Relaxed structures from a DFT study of these cases:
- MoCl5 adsorbed on a full inhibitor layer of trimethoxy(propyl)silane (bound by Si(nPr)(OMe)3 + H* → SiC5H13O2* + CH4O; 2.0 per nm²) on amorphous WO3 with 4.1 OH per nm² (a model of tungsten's native oxide)
- the reaction MoCl5 → MoCl4* + Cl* at a full inhibitor layer of trimethoxy(propyl)silane (bound by Si(nPr)(OMe)3 + H* → SiC5H13O2* + CH4O; 2.0 per nm²) on amorphous WO3 with 4.1 OH per nm² (a model of tungsten's native oxide)
- the reaction O-H* + MoCl5 → O-MoCl4* + HCl at a full inhibitor layer of trimethoxy(propyl)silane (bound by Si(nPr)(OMe)3 + H* → SiC5H13O2* + CH4O; 2.0 per nm²) on amorphous WO3 with 4.1 OH per nm² (a model of tungsten's native oxide)
- the reaction O-[C5H13O2Si]* + MoCl5 → O-MoCl4* + [C5H13O2Si]Cl at a full inhibitor layer of trimethoxy(propyl)silane (bound by Si(nPr)(OMe)3 + H* → SiC5H13O2* + CH4O; 2.0 per nm²) on amorphous WO3 with 4.1 OH per nm² (a model of tungsten's native oxide)
- MoCl5 adsorbed on a full inhibitor layer of trimethoxy(propyl)silane (bound by Si(nPr)(OMe)3 + H* → SiC5H13O2* + CH4O; 2.0 per nm²), less one molecule per cell, on amorphous WO3 with 4.1 OH per nm² (a model of tungsten's native oxide)
- the reaction O-H* + MoCl5 → O-MoCl4* + HCl at a full inhibitor layer of trimethoxy(propyl)silane (bound by Si(nPr)(OMe)3 + H* → SiC5H13O2* + CH4O; 2.0 per nm²), less one molecule per cell, on amorphous WO3 with 4.1 OH per nm² (a model of tungsten's native oxide)
- the reaction O-[C5H13O2Si]* + MoCl5 → O-MoCl4* + [C5H13O2Si]Cl at a full inhibitor layer of trimethoxy(propyl)silane (bound by Si(nPr)(OMe)3 + H* → SiC5H13O2* + CH4O; 2.0 per nm²), less one molecule per cell, on amorphous WO3 with 4.1 OH per nm² (a model of tungsten's native oxide)
- the reaction MoCl5 → MoCl4* + Cl* at a full inhibitor layer of trimethoxy(propyl)silane (bound by Si(nPr)(OMe)3 + H* → SiC5H13O2* + CH4O; 2.0 per nm²), less one molecule per cell, on amorphous WO3 with 4.1 OH per nm² (a model of tungsten's native oxide)

They can include metastable forms and reference structures, such as a clean host or a free molecule. Learned potentials proposed many of the starting structures, and made any amorphous part.

A slab (C15Cl5H42MoO81Si3W24, net moment 1 μB), relaxed in r2SCAN+rVV10 with the first 41 atoms held:
171
Lattice="13 0 0 -6.5 11.2583 0 0 0 32.5" pbc="T T F"
O 9.265 6.312 6
O 4.03 7.802 6.834
O 5.083 1.396 6.901
O 6.802 7.093 6.996
W 8.525 6.497 7.505
O 9.619 2.319 7.848
W 5.19 7.299 7.954
O -4.59 11.031 8.09
O 8.461 4.839 8.161
O -3.351 7.589 8.39
W 5.209 1.922 8.495
O -0.436 8.037 8.541
O 4.078 3.421 8.591
O 6.772 2.964 8.651
O 0 2.267 8.779
O 4.562 5.848 8.786
O 1.914 5.646 9.039
W 8.707 3.062 9.056
O 5.324 8.605 9.173
O 6.236 0.538 9.312
O -2.498 9.727 9.434
O 3.776 1.086 9.534
O 7.17 6.813 9.628
W -1.751 8.041 9.59
W 3.143 4.679 9.686
W -3.952 10.958 9.659
O -5.116 9.355 10.006
O -2.032 6.262 10.066
O 8.383 1.628 10.191
O 9.856 3.882 10.182
O 2.038 3.284 10.321
W 0.402 2.379 10.408
O 1.269 0.734 10.642
W 6.707 8.163 10.662
O -0.513 4.042 10.75
W 7.045 0.512 11.014
O 11.819 1.503 11.228
O 2.555 7.682 11.188
O 1.342 10.29 11.179
O 3.686 5.254 11.291
O -0.996 8.367 11.286
O 5.66 9.813 11.264
W -1.932 4.946 11.448
O 5.274 7.29 11.604
O 5.375 0.228 11.784
O -3.479 10.428 11.789
O 9.237 5.708 12.02
O 7.743 7.912 12.222
W 5.109 11.216 12.177
O -1.001 6.121 12.416
W 3.581 7.036 12.374
O 7.335 1.63 12.545
O 3.443 11.02 12.658
O 0.61 2.618 12.768
O 10.669 3.774 12.843
O 3.208 1.636 12.888
W 3.905 0.085 13.018
W -0.694 8.171 13.174
W 8.751 6.806 13.348
O -2.725 7.721 13.329
O 1.026 8.767 13.281
O 2.255 6.048 13.415
O 3.639 8.491 13.529
O 6.099 11.163 13.623
O -1.346 9.701 13.741
O 4.603 5.913 13.975
O 7.222 5.933 14.031
O 5.362 0.977 14.261
O 6.328 3.504 14.313
W 6.919 1.812 14.395
W 2.413 9.769 14.363
O 1.405 11.252 14.447
W 0.44 2.915 14.468
O 8.883 2.719 14.625
O 9.677 5.436 14.593
O -3.691 10.721 14.57
O 11.501 2.045 14.707
O -0.659 4.35 14.735
O -0.518 7.161 14.719
W 10.295 3.756 14.765
H -0.562 6.183 14.758
O 2.011 3.751 14.932
W 3.09 5.305 14.959
O 8.348 8.044 15.009
O 3.965 10.683 15.2
W 6.156 5.236 15.413
O 0.679 1.454 15.534
W 11.914 0.4 15.715
W -4.602 9.665 15.732
O 1.976 8.965 15.783
O 4.493 4.442 15.925
H 3.984 1.736 16.12
O 6.692 10.29 16.096
O 2.559 6.364 16.174
O 7.052 1.718 16.254
O 5.763 6.845 16.261
H -1.299 10.794 16.331
O 7.29 4.64 16.54
O 10.542 3.859 16.618
H 0.009 9.618 16.579
H 0.433 7.378 17.047
O -3.646 9.611 17.135
C -0.732 10.239 17.08
C 3.823 1.815 17.199
H -1.331 7.567 17.182
O 11.421 0.894 17.257
H 3.08 2.587 17.379
O -0.601 5.636 17.359
O 4.501 8.881 17.432
H 3.449 0.867 17.592
H 0.661 4.776 17.613
H -3.629 6.372 17.633
C -0.456 7.063 17.586
Si 5.524 7.644 17.684
H -1.422 9.628 17.654
Si 6.472 1.496 17.786
O 5.02 2.19 17.873
Si -1.89 4.765 17.886
H 2.925 10.106 17.879
O 1.255 4.04 17.977
O 7.038 8.243 17.962
O -0.065 11.121 17.988
C 3.417 9.228 18.297
H 2.69 8.417 18.363
C -3.296 5.779 18.498
H -0.337 7.264 18.648
H 10.107 2.508 18.729
H 8.876 5.079 18.665
H 4.052 6.016 18.785
H 7.879 3.108 18.989
O -1.208 3.693 18.962
H 6.455 9.933 19.042
C 4.956 6.565 19.07
C 7.143 9.088 19.119
Cl 0.96 1.251 19.186
H 8.41 1.437 19.171
C 7.527 2.087 19.163
H 5.911 4.633 19.196
H -4.839 9.465 19.173
H 3.777 9.472 19.3
H 0.327 10.272 19.32
H 7.028 5.967 19.375
C 10.842 2.73 19.498
H -2.33 7.419 19.551
H 11.381 1.819 19.736
Mo 1.099 3.522 19.716
C 6.027 5.621 19.651
C -3.118 6.683 19.727
H -4.039 7.258 19.843
H 4.616 7.255 19.854
H 6.922 8.52 20.029
Cl 1.133 5.8 20.322
Cl 0.578 9.464 20.345
H 10.368 3.145 20.385
Cl 3.223 3.247 20.389
C 6.812 1.985 20.522
H 6.306 1.02 20.611
H 6.027 2.742 20.569
H -1.886 5.383 20.97
C -2.834 5.925 21.015
H 9.368 5.207 21.226
C 5.942 5.524 21.17
H 4.954 5.186 21.486
H 8.294 3.107 21.646
H 6.684 4.834 21.574
H 6.117 6.502 21.626
H 8.527 1.356 21.686
C 7.773 2.147 21.692
Cl -0.014 3.157 21.69
H -2.774 6.61 21.861
H 7.247 2.099 22.647

A slab (C15Cl4H41MoO81Si3W24, net moment 1 μB), relaxed in r2SCAN+rVV10 with the first 41 atoms held:
169
Lattice="13 0 0 -6.5 11.2583 0 0 0 32.5" pbc="T T F"
O 9.265 6.312 6
O 4.03 7.802 6.834
O 5.083 1.396 6.901
O 6.802 7.093 6.996
W 8.525 6.497 7.505
O 9.619 2.319 7.848
W 5.19 7.299 7.954
O -4.59 11.031 8.09
O 8.461 4.839 8.161
O -3.351 7.589 8.39
W 5.209 1.922 8.495
O -0.436 8.037 8.541
O 4.078 3.421 8.591
O 6.772 2.964 8.651
O 0 2.267 8.779
O 4.562 5.848 8.786
O 1.914 5.646 9.039
W 8.707 3.062 9.056
O 5.324 8.605 9.173
O 6.236 0.538 9.312
O -2.498 9.727 9.434
O 3.776 1.086 9.534
O 7.17 6.813 9.628
W -1.751 8.041 9.59
W 3.143 4.679 9.686
W -3.952 10.958 9.659
O -5.116 9.355 10.006
O -2.032 6.262 10.066
O 8.383 1.628 10.191
O 9.856 3.882 10.182
O 2.038 3.284 10.321
W 0.402 2.379 10.408
O 1.269 0.734 10.642
W 6.707 8.163 10.662
O -0.513 4.042 10.75
W 7.045 0.512 11.014
O 11.819 1.503 11.228
O 2.555 7.682 11.188
O 1.342 10.29 11.179
O 3.686 5.254 11.291
O -0.996 8.367 11.286
O 5.667 9.812 11.284
W -1.937 4.937 11.457
O 5.278 7.288 11.608
O 5.371 0.205 11.767
O -3.483 10.408 11.77
O 9.23 5.7 12.033
O 7.755 7.906 12.221
W 5.111 11.222 12.186
O -1.002 6.119 12.411
W 3.581 7.047 12.376
O 7.309 1.636 12.535
O 3.442 11.042 12.658
O 3.195 1.642 12.799
O 0.549 2.652 12.849
O 10.671 3.779 12.86
W 3.893 0.098 12.983
W -0.686 8.174 13.166
O 1.024 8.794 13.265
O 2.271 6.054 13.416
W 8.749 6.801 13.358
O -2.711 7.685 13.366
O 3.636 8.511 13.516
O 6.09 11.192 13.641
O -1.364 9.688 13.746
O 4.621 5.957 14.023
O 7.218 5.951 14.069
O 5.328 0.984 14.223
O 6.304 3.521 14.313
O 7.885 0.007 14.449
W 6.883 1.821 14.386
W 2.399 9.784 14.358
W 0.423 2.968 14.546
O -3.733 10.755 14.515
O 8.842 2.701 14.568
O 9.65 5.412 14.619
H -0.57 6.166 14.715
O -0.429 7.137 14.685
O 11.468 2.057 14.761
W 10.249 3.727 14.792
O -0.727 4.372 14.826
O 2.033 3.771 14.913
W 3.107 5.331 14.971
O -4.656 8.068 15.003
O 3.958 10.693 15.201
W 6.163 5.233 15.447
O 0.659 1.486 15.572
W 11.901 0.406 15.727
W -4.589 9.697 15.708
O 1.972 8.969 15.769
O 4.498 4.443 15.95
O 6.713 10.321 16.1
O 6.991 1.72 16.237
O 2.577 6.392 16.18
H 4.26 0.423 16.405
H 4.034 2.187 16.423
O 5.805 6.82 16.364
O 7.307 4.606 16.545
H -0.468 9.782 16.464
H -2.866 7.127 16.585
H -1.226 7.786 16.597
O 10.312 3.743 16.678
C 4.073 1.287 17.041
H 0.094 5.079 17.094
O -3.564 9.669 17.064
C -1.943 7.207 17.16
O 11.405 0.87 17.28
O 0.643 4.277 17.314
O -1.369 5.898 17.359
O 4.608 8.963 17.406
H 3.119 1.161 17.549
C -0.241 9.797 17.537
Si 5.609 7.726 17.725
H 3.01 10.199 17.741
Si 6.668 1.183 17.772
H 0.277 8.874 17.793
O 0.613 10.882 17.857
O 5.085 1.414 18.035
Si -2.31 4.704 17.966
O 7.145 8.307 17.951
H -2.144 7.681 18.117
H -1.178 9.865 18.094
H 8.707 6.037 18.177
C 3.509 9.366 18.229
H 2.792 8.552 18.346
H 7.632 3.109 18.905
C 9.292 5.453 18.894
Cl 0.92 1.633 18.96
H 8.644 1.67 19.023
Cl 3.273 3.821 19.038
O -1.321 3.857 19.022
H 4.037 6.372 19.002
H 6.653 10.074 18.953
C 7.614 2.033 19.088
Mo 1.032 3.947 19.084
C 7.297 9.197 19.068
H -4.666 9.524 19.102
H 11.002 1.894 19.168
H 6.028 4.918 19.207
C 5.011 6.822 19.219
H 3.863 9.692 19.212
H 8.598 4.705 19.273
Cl 1.088 6.296 19.367
C 11.015 2.798 19.771
C 5.955 5.8 19.855
H 6.964 6.217 19.91
H -2.143 6.624 19.91
H 10.005 3.118 20.016
H -3.751 7.293 20.028
H 4.791 7.609 19.954
H 7.05 8.686 20.003
C -3.194 6.352 20.053
H 6.824 0.641 20.548
C 7.016 1.716 20.47
H 6.04 2.203 20.551
H -1.429 2.639 20.689
H 4.491 4.997 21.242
C 5.509 5.39 21.253
Cl 0.64 3.892 21.351
C 9.665 5.722 21.431
H -2.734 4.816 21.524
H 8.86 1.601 21.608
C 7.911 2.144 21.625
H 8.139 3.211 21.576
H 8.624 5.463 21.641
H 6.161 4.623 21.677
H 5.523 6.251 21.927
H -2.999 6.413 22.205
H 7.437 1.951 22.589

A slab (C15H42O81Si3W24), relaxed in r2SCAN+rVV10 with the first 41 atoms held:
165
Lattice="13 0 0 -6.5 11.2583 0 0 0 30" pbc="T T F"
O 9.265 6.312 6
O 4.03 7.802 6.834
O 5.083 1.396 6.901
O 6.802 7.093 6.995
W 8.525 6.497 7.505
O 9.619 2.319 7.848
W 5.19 7.299 7.954
O -4.59 11.031 8.09
O 8.461 4.839 8.161
O -3.351 7.589 8.39
W 5.209 1.922 8.495
O -0.436 8.037 8.541
O 4.078 3.421 8.591
O 6.772 2.964 8.651
O 0 2.267 8.779
O 4.562 5.848 8.786
O 1.914 5.646 9.039
W 8.707 3.062 9.056
O 5.324 8.605 9.173
O 6.236 0.538 9.312
O -2.498 9.727 9.434
O 3.776 1.086 9.534
O 7.17 6.813 9.628
W -1.751 8.041 9.59
W 3.143 4.679 9.686
W -3.952 10.958 9.659
O -5.116 9.355 10.006
O -2.032 6.262 10.066
O 8.383 1.628 10.191
O 9.856 3.882 10.182
O 2.038 3.284 10.321
W 0.402 2.379 10.408
O 1.269 0.734 10.642
W 6.707 8.163 10.662
O -0.513 4.042 10.75
W 7.045 0.512 11.014
O 11.819 1.503 11.228
O 2.555 7.682 11.188
O 1.342 10.29 11.179
O 3.686 5.254 11.291
O -0.996 8.367 11.286
O 5.677 9.833 11.296
W -1.934 4.944 11.436
O 5.255 7.314 11.628
O 5.395 0.149 11.754
O -3.49 10.369 11.776
O 9.209 5.714 11.999
O 7.729 7.882 12.204
W 5.11 11.232 12.201
O -1.021 6.106 12.432
W 3.572 7.036 12.381
O 3.26 1.679 12.502
O 7.278 1.664 12.532
O 3.447 10.999 12.689
O 0.589 2.627 12.759
O 10.598 3.744 12.789
W 3.883 0.158 12.913
W -0.713 8.206 13.18
W 8.771 6.794 13.349
O -2.731 7.729 13.301
O 1.006 8.798 13.273
O 2.238 6.086 13.483
O 3.592 8.475 13.56
O -1.384 9.713 13.749
O 6.089 11.199 13.661
O 4.567 5.831 13.986
O 7.206 5.996 14.103
O 5.283 1.021 14.194
O 2.6 3.535 14.225
O 6.197 3.551 14.335
O 7.907 0.029 14.43
W 6.832 1.881 14.368
W 0.769 3.124 14.43
W 2.385 9.797 14.377
O 9.695 5.464 14.549
O -3.73 10.989 14.489
O 8.719 2.859 14.573
O -0.706 4.192 14.614
W 10.257 3.72 14.696
H -0.666 6.228 14.738
O 11.069 1.878 14.774
O -0.547 7.195 14.75
O -4.688 8.212 14.898
W 3.046 5.247 14.979
O 3.94 10.551 15.284
W 6.123 5.298 15.441
O 0.543 1.678 15.456
W -4.607 9.842 15.592
W 11.803 0.464 15.676
O 1.835 8.967 15.777
O 1.384 4.47 15.923
O 4.431 4.532 16.029
O 2.744 6.63 16.135
H 2.293 7.519 16.07
O 6.722 10.394 16.078
O 6.939 1.695 16.202
H 0.671 4.926 16.44
O 5.758 6.876 16.361
O 10.528 3.902 16.543
O 7.241 4.629 16.546
H -0.921 10.489 16.494
H 4.26 1.751 16.6
O -3.686 9.725 17.023
H -3.256 6.711 17.104
O 11.465 0.88 17.291
H -0.116 9.168 17.343
O -0.488 5.351 17.498
O 4.29 8.751 17.469
C -0.567 10.151 17.476
C 4.166 1.821 17.689
Si 6.849 1.387 17.827
Si -2.022 4.805 17.846
Si 5.283 7.523 17.818
H 3.531 2.679 17.917
H 2.867 10.166 17.858
H 7.602 8.289 18.025
O 0.419 11.029 18.015
H 3.695 0.91 18.067
C -3.197 6.204 18.076
H 9.178 1.724 18.202
H -1.422 10.074 18.15
O 5.429 2.026 18.315
H 8.801 5.799 18.256
H 0.359 7.057 18.316
C 3.301 9.292 18.338
H 8.296 3.211 18.445
H 1.341 5.584 18.429
C 0.328 5.983 18.502
H 2.506 8.562 18.515
H 5.689 4.733 18.639
C 8.287 2.142 18.687
O 4.439 6.417 18.669
C 6.791 8.101 18.734
H -0.129 2.938 18.754
H 6.122 10.145 18.93
H -1.782 7.546 19.034
H -3.421 8.11 19.043
O -1.938 3.904 19.19
C -2.814 7.213 19.173
C 5.01 5.277 19.302
H 3.731 9.589 19.298
H 7.16 7.292 19.376
C -0.924 2.954 19.506
H -0.065 5.796 19.503
H -4.446 10.156 19.523
H 11.635 1.959 19.553
H 4.201 4.602 19.579
C 6.539 9.364 19.574
C 8.368 1.942 20.206
H 5.549 5.567 20.209
H 5.776 9.152 20.331
C -5.207 9.89 20.26
H 8.22 0.885 20.451
H 9.376 2.202 20.54
H -0.495 3.213 20.476
C -3.002 6.677 20.586
H 6.337 2.577 20.661
H 8.959 6.377 20.75
H 7.544 3.859 20.766
H -2.384 5.798 20.775
H -4.777 9.139 20.928
H -5.427 10.78 20.854
C 7.362 2.799 20.966
H -2.755 7.438 21.329
H 7.44 2.645 22.043

A slab (C15Cl5H42MoO81Si3W24, net moment 1 μB), relaxed in r2SCAN+rVV10 with the first 41 atoms held:
171
Lattice="13 0 0 -6.5 11.2583 0 0 0 32.5" pbc="T T F"
O 9.265 6.312 6
O 4.03 7.802 6.834
O 5.083 1.396 6.901
O 6.802 7.093 6.996
W 8.525 6.497 7.505
O 9.619 2.319 7.848
W 5.19 7.299 7.954
O -4.59 11.031 8.09
O 8.461 4.839 8.161
O -3.351 7.589 8.39
W 5.209 1.922 8.495
O -0.436 8.037 8.541
O 4.078 3.421 8.591
O 6.772 2.964 8.651
O 0 2.267 8.779
O 4.562 5.848 8.786
O 1.914 5.646 9.039
W 8.707 3.062 9.056
O 5.324 8.605 9.173
O 6.236 0.538 9.312
O -2.498 9.727 9.434
O 3.776 1.086 9.534
O 7.17 6.813 9.628
W -1.751 8.041 9.59
W 3.143 4.679 9.686
W -3.952 10.958 9.659
O -5.116 9.355 10.006
O -2.032 6.262 10.066
O 8.383 1.628 10.191
O 9.856 3.882 10.182
O 2.038 3.284 10.321
W 0.402 2.379 10.408
O 1.269 0.734 10.642
W 6.707 8.163 10.662
O -0.513 4.042 10.75
W 7.045 0.512 11.014
O 11.819 1.503 11.228
O 2.555 7.682 11.188
O 1.342 10.29 11.179
O 3.686 5.254 11.291
O -0.996 8.367 11.286
O 5.661 9.828 11.29
W -1.937 4.935 11.423
O 5.25 7.316 11.621
O 5.412 0.154 11.771
O -3.495 10.408 11.796
O 9.167 5.645 11.923
O 7.718 7.821 12.196
W 5.098 11.23 12.194
O 3.316 1.744 12.387
W 3.568 7.038 12.378
O 7.327 1.652 12.537
O -1.127 6.144 12.467
O 0.629 2.582 12.737
O 3.445 11.005 12.738
O 10.642 3.688 12.753
W 3.864 0.231 12.914
W -0.735 8.237 13.197
W 8.749 6.672 13.312
O 0.962 8.805 13.303
O 2.285 6.047 13.439
O -2.969 7.811 13.572
O 3.549 8.481 13.565
O 6.099 11.209 13.629
O -1.445 9.728 13.732
O 4.653 5.854 14.003
O 2.644 3.536 14.127
O 5.289 1.125 14.164
O 6.374 3.669 14.251
W 6.861 1.94 14.359
W 0.838 3.109 14.395
O 9.638 5.338 14.442
O 7.274 6.417 14.443
W 2.407 9.818 14.43
O 7.907 0.032 14.49
O -0.62 4.186 14.545
O -3.744 11.22 14.494
O 8.818 2.731 14.595
W 10.334 3.628 14.659
O 11.204 1.859 14.787
H -0.656 6.266 14.789
O -0.622 7.238 14.769
W 3.128 5.212 14.944
O 3.989 10.515 15.337
O 0.682 1.646 15.458
W 6.169 5.316 15.532
W 11.907 0.391 15.667
O 1.862 8.966 15.82
O 1.472 4.442 15.891
O 4.487 4.432 15.972
O 2.818 6.638 16.018
O 6.917 10.463 15.955
H 2.317 7.5 16.063
O 6.904 1.826 16.194
W -4.335 11.051 16.224
H 0.754 4.925 16.396
H -0.82 10.808 16.441
O 10.635 3.978 16.458
O 7.332 4.562 16.521
O 5.674 6.651 16.688
O -3.494 9.655 16.66
H -3.304 6.83 16.777
Cl 3.427 1.553 16.936
O -0.423 5.596 17.187
O 11.657 0.835 17.286
H -0.2 9.391 17.288
C -0.522 10.421 17.421
H 9.508 1.814 17.512
H 0.177 7.546 17.525
Si -1.928 5.051 17.647
Si 7.165 1.516 17.808
C -3.183 6.383 17.772
H 8.867 5.884 17.993
C 0.255 6.574 18.007
O 0.57 11.157 17.965
H 1.305 6.295 18.088
H -1.379 10.453 18.094
O 1.398 0.016 18.221
H 2.735 4.478 18.199
O 4.928 8.55 18.238
H 3.483 10.008 18.188
C 8.837 2.048 18.345
Si 5.152 6.954 18.262
H 8.841 3.14 18.418
O 5.937 2.318 18.518
H -2.045 8.078 18.511
O 3.714 6.255 18.558
H -0.502 2.639 18.831
H 4.374 4.279 18.815
C -2.914 7.486 18.811
H -3.754 8.183 18.778
C 3.473 4.892 18.89
C 3.913 9.303 18.901
O -1.775 4.273 19.048
H -0.181 6.62 19.006
H 6.699 5.251 19.082
H 0.288 4.156 19.331
H 3.118 8.654 19.275
C -0.611 3.543 19.434
C 6.415 6.257 19.419
H 7.324 6.863 19.369
H 10.469 1.256 19.488
C 9.402 1.424 19.639
H 4.358 9.858 19.728
H 8.967 0.434 19.808
Mo 1.534 0.017 19.949
C 5.768 2.29 19.936
H 3.076 4.835 19.905
H 4.702 2.275 20.153
C -2.747 6.987 20.239
H 6.218 1.399 20.383
H 6.219 3.181 20.381
H -1.816 6.437 20.386
Cl -2.774 10.738 20.419
Cl 2.138 2.195 20.473
H -0.726 3.256 20.476
H -3.555 6.306 20.51
H 9.644 3.28 20.722
Cl 7.542 9.146 20.688
C 9.22 2.287 20.881
H 5.053 5.499 20.916
C 5.893 6.198 20.866
H -2.763 7.825 20.936
Cl 12.536 0.535 20.984
H 8.17 2.409 21.149
H 5.491 7.174 21.156
H 7.43 4.837 21.576
H 9.725 1.836 21.738
C 6.957 5.777 21.871
H 7.741 6.531 21.949
H 6.526 5.639 22.865

A slab (C10Cl5H30MoO79Si2W24, net moment 1 μB), relaxed in r2SCAN+rVV10 with the first 41 atoms held:
151
Lattice="13 0 0 -6.5 11.2583 0 0 0 30" pbc="T T F"
O 9.265 6.312 6
O 4.03 7.802 6.834
O 5.083 1.396 6.901
O 6.802 7.093 6.995
W 8.525 6.497 7.505
O 9.619 2.319 7.848
W 5.19 7.299 7.954
O -4.59 11.031 8.09
O 8.461 4.839 8.161
O -3.351 7.589 8.39
W 5.209 1.922 8.495
O -0.436 8.037 8.541
O 4.078 3.421 8.591
O 6.772 2.964 8.651
O 0 2.267 8.779
O 4.562 5.848 8.786
O 1.914 5.646 9.039
W 8.707 3.062 9.056
O 5.324 8.605 9.173
O 6.236 0.538 9.312
O -2.498 9.727 9.434
O 3.776 1.086 9.534
O 7.17 6.813 9.628
W -1.751 8.041 9.59
W 3.143 4.679 9.686
W -3.952 10.958 9.659
O -5.116 9.355 10.006
O -2.032 6.262 10.066
O 8.383 1.628 10.191
O 9.856 3.882 10.182
O 2.038 3.284 10.321
W 0.402 2.379 10.408
O 1.269 0.734 10.642
W 6.707 8.163 10.662
O -0.513 4.042 10.75
W 7.045 0.512 11.014
O 11.819 1.503 11.228
O 2.555 7.682 11.188
O 1.342 10.29 11.179
O 3.686 5.254 11.291
O -0.996 8.367 11.286
O 5.706 9.826 11.369
W -1.944 4.937 11.455
O 5.266 7.29 11.629
O 5.372 0.192 11.733
O -3.495 10.395 11.766
O 9.239 5.752 11.954
O 7.731 7.896 12.198
W 5.09 11.246 12.211
O -1.004 6.093 12.44
W 3.579 7.038 12.366
O 7.264 1.657 12.525
O 3.22 1.69 12.615
O 3.436 10.994 12.677
O 10.575 3.753 12.812
W 3.884 0.158 12.931
O 0.626 2.772 12.875
W -0.718 8.157 13.184
W 8.772 6.796 13.332
O -2.701 7.713 13.335
O 1.029 8.677 13.337
O 2.33 6.017 13.467
O 3.602 8.451 13.569
O 12.501 0.086 13.721
O -1.352 9.703 13.662
O 4.605 5.821 14.041
O 7.227 5.873 13.969
O 5.289 0.945 14.201
O 6.074 3.492 14.32
W 6.791 1.908 14.352
W 2.351 9.733 14.422
O 1.434 11.23 14.394
O 8.627 2.872 14.517
O 9.644 5.476 14.509
O -3.696 10.887 14.498
W 0.714 3.204 14.555
O 2.588 3.486 14.699
W 10.159 3.738 14.752
O -0.905 4.039 14.759
O -0.566 7.206 14.816
O 8.306 8.12 14.872
O 10.866 1.834 15.063
W 3.051 5.305 15.085
O 3.968 10.448 15.321
W 6.068 5.538 15.377
H -1.329 6.889 15.364
O 0.425 1.739 15.528
H 0.446 5.721 15.473
O 1.091 4.99 15.579
W -4.585 9.746 15.598
W 11.776 0.41 15.698
O 1.779 9.002 15.871
O 6.756 10.374 15.984
H 3.669 1.81 16.143
O 4.431 4.698 16.144
O 5.989 7.076 16.096
O 6.966 1.635 16.196
O 2.839 6.744 16.188
H 2.264 7.559 16.179
O 10.187 4.064 16.593
O 7.083 4.638 16.614
O -2.102 6.59 16.861
H -1.402 8.524 17.006
O -3.692 9.608 17.036
C 3.681 1.648 17.223
H 6.946 3.905 17.275
O 11.612 0.621 17.421
H 2.778 1.117 17.527
O 4.796 0.851 17.6
H 8.102 6.894 17.55
C -1.43 7.623 17.615
Si 6.356 1.269 17.672
H 3.705 2.621 17.723
Si -2.472 5.217 17.73
H 1.079 10.443 17.775
H -0.412 7.308 17.857
O 6.547 2.75 18.4
O -1.106 4.765 18.479
H -1.978 7.851 18.532
C 0.725 11.152 18.532
C 8.246 6.745 18.623
H 8.479 4.589 18.789
C 9.098 5.489 18.877
H 6.282 5.873 18.873
H 8.13 0.294 19.005
Cl 0.401 2.194 19.005
H -4.216 7.63 18.974
H -1.051 10.054 19.07
H 6.332 7.607 19.173
C 6.885 6.677 19.302
Cl 3.976 10.056 19.301
Cl -5.815 10.285 19.31
Mo 11.927 0.541 19.53
H 0.976 8.558 19.489
C -0.145 10.415 19.563
Cl 10.16 2.085 19.69
C 6.328 2.903 19.808
C -0.737 5.079 19.816
H 0.352 5.106 19.867
H 9.459 5.48 19.912
H 6.397 3.962 20.048
H 5.336 2.536 20.083
H -1.122 6.054 20.128
C 0.589 9.261 20.233
H -0.492 11.115 20.33
H 7.092 2.359 20.367
H 6.989 6.492 20.375
H -1.107 4.312 20.499
H 1.443 9.62 20.812
H -0.069 8.712 20.911
Cl 12.156 0.531 21.778
